LDA+U run on monoclinic MgZn3Ge4O12 [C2] (remark: doubtful: it includes the strain energy of another functional's geometry) finished: energy of mixing from MgGeO3 and ZnGeO3 in the C2/c structure = 0.400 meV/atom